First-principles data

Q: What does PBEsol on HSE06 geometries give for nitrogen replacing oxygen next to a missing oxygen atom in B4 ZnO (charge 0, spin 1/2, about Cs symmetry, nucleus: Zn with 3 O at 1.94 to 1.95 Å, with the most spin, mean of 2 alike) (remark: this charge is never the stable one; the isotropic part lacks core polarization)?
A: The a_iso(⁶⁷Zn) is 93.6 MHz and the ⁶⁷Zn dipolar hyperfine coupling T (A∥ = a_iso + 2T) is 5.18 MHz.

Q: What does DD-PBE0 on HSE06 geometries give for nitrogen replacing oxygen in InGaZnO4 (space group #10) (Ga and Zn ordered in rows, charge +1, spin 1, on the O site with 2 Ga and 2 Zn at a mean 1.99 Å, about Cs symmetry, nucleus: Zn with 3 O at 1.95 to 1.97 Å and 1 N at 2.04 Å, 2.04 Å from the atom with the most spin, mean of 2 alike) (remark: this charge is never the stable one; the isotropic part lacks core polarization)?
A: The a_iso(⁶⁷Zn) is -17.5 MHz and the ⁶⁷Zn dipolar hyperfine coupling T (A∥ = a_iso + 2T) is 4.02 MHz.